First-principles data

When Co2FeNi2Ru3 (space group Fmm2, no. 42) is calculated with HSE06 (remark: doubtful: it includes the strain energy of another functional's geometry), the E_form is 0.11 eV per atom. When AgInOS (space group P2/m, no. 10) is calculated with AM05 (remark: doubtful: it includes the strain energy of another functional's geometry), the E_form is -0.55 eV per atom. We ran LDA on As2BiLi12P (space group Imm2, no. 44) and found that its E_form is -0.69 eV per atom. We ran PET-OMat-S (machine-learned potential) on RbAgH2Br4 (space group I222) and found that its E_form is -0.78 eV per atom.